O2 adsorbed on W(110), with half a layer of O in threefold hollows (2×1) (coverage 0.88 per nm², reacted: split into 2 × O (on W), 1 O-O bond opened) was studied in RPBE (remark: not checked against measurements; other products may be lower), where its reactive adsorption energy from the gas (negative if exothermic) equals -6.88 eV.
The reaction [CH3O3S]* + Mo(CO)6 → [CH3O3S]Mo(CO)5* + CO at a full inhibitor layer of methanesulfonic acid (bound by MeSO3H → CH3SO3* + ½ H2; 5.9 per nm²) on bare Mo(110) (1.54 nm² cell) was studied in r²SCAN+rVV10 (remark: not checked against measurements), where its transition-state energy (relative to the separated reactants) equals 0.94 eV, its activation barrier (from the adsorbed state) equals 1.43 eV, its reaction energy (from the separated reactants to the adsorbed products) equals 0.17 eV and its reaction energy (from the separated reactants to the separated products) equals 0.32 eV.
Within transition-state theory on HSE06-D3(BJ)//r²SCAN+rVV10, the ligand transfer F* + SiCl4 → Cl* + SiFCl3, which hands Cl to a top Zn atom (originally bonded to 4 F and 1 O) on fluorinated (101̄0)-oriented wurtzite ZnO, fluorine areal density 11.9×10¹⁴ cm⁻² (1.34 nm² cell) (remark: r2SCAN+rVV10 missed its lab check on barriers; the surface is metastable, as it has a lower form) is found to have a log10 of the rate of crossing the barrier in s⁻¹ (from the gas at 1 Torr, per free site, 150 °C) of -0.4, a log10 of the rate of crossing the barrier in s⁻¹ (from the gas at 1 Torr, per free site, 250 °C) of -0.1, a log10 of the rate of crossing the barrier in s⁻¹ (from the gas at 1 Torr, per free site, 350 °C) of 0.1, a log10 of the rate constant of crossing the barrier in s⁻¹ (from the adsorbed state, 150 °C) of 4.5, a log10 of the rate constant of crossing the barrier in s⁻¹ (from the adsorbed state, 250 °C) of 5.9 and a log10 of the rate constant of crossing the barrier in s⁻¹ (from the adsorbed state, 350 °C) of 6.8.
Within r²SCAN-D4//ωB97X-D3(BJ), dissociative ionization of gas-phase ClO₃F by electron impact to give ClO₃⁺ + F + 2e⁻ (remark: not checked against measurements) is found to have a thermochemical threshold energy at 0 K of 13.70 eV.
the gas-phase dissociative electron attachment e⁻ + Cu(OiPr) → Cu + OiPr⁻ was studied in ωB97M-V//ωB97X-D3(BJ) (remark: not checked against measurements), where its thermochemical threshold energy at 0 K equals 0.91 eV.
An In atom (with a share of the trapped electrons; neighbours O at 2.14, 2.17, 2.19 and 2.54 Å; nearest metal Ga at 2.62 Å; 1.91 Å from the defect) at an O vacancy (charge 0; the missing O was bonded to 2 In and 1 Ga; nearest metals Ga at 1.9 Å, In at 1.9 Å, In at 2.4 Å, Zn at 3.3 Å and Zn at 3.4 Å) in amorphous InGaZnO4 of low density (4.75 g/cm³) was studied in LAK on r²SCAN geometries (remark: such values missed their lab check, which had only other elements; a learned potential made the glass; the structure isn't a minimum in HSE06; the sign means little, as η is near 1), where its quadrupole coupling C_Q of ¹¹⁵In equals -242 MHz and its field-gradient asymmetry η equals 0.97.
Nb (space group Im-3m) (in shear on (123) along [-1-11], other stresses relaxed) was studied in r²SCAN (remark: the structure may change to another form before the highest stress), where its stiffness of the softest long-wavelength acoustic wave (at 21% shear strain) equals 0.4 GPa.
Within ωB97M-V/SMD//B3LYP-D4, the breaking of the silicon-silicon bond in SiHF₂-SiH₃ (a molecular model of silicon) by the HF₂⁻ ion in water (3 further explicit waters, etchant at 1 mol/L, associative path) (remark: this method missed its lab check) is found to have a Gibbs energy of the reactant complex relative to the separated reactants (25 °C) of 11.8 kJ/mol, a Gibbs energy of the first transition state relative to the separated reactants (Si-F forms, 25 °C) of 12.2 kJ/mol, a Gibbs energy of the first intermediate relative to the separated reactants (adduct, 25 °C) of -8.2 kJ/mol, a Gibbs energy of the second transition state relative to the separated reactants (Si-F forms and H transfer, 25 °C) of 22.8 kJ/mol, a Gibbs energy of the second intermediate relative to the separated reactants (adduct, 25 °C) of 20.4 kJ/mol and a Gibbs energy of the third transition state relative to the separated reactants (Si-Si breaks, 25 °C) of 54.0 kJ/mol.